Computed values

When Cs<sub>2</sub>MgBrCl<sub>3</sub> (Immm) is calculated with MS2 (remark: doubtful: it includes the strain energy of another functional's geometry), the energy of mixing from Cs2MgCl4 and Cs2MgBr4 in the I4/mmm structure is 16.92 meV/atom.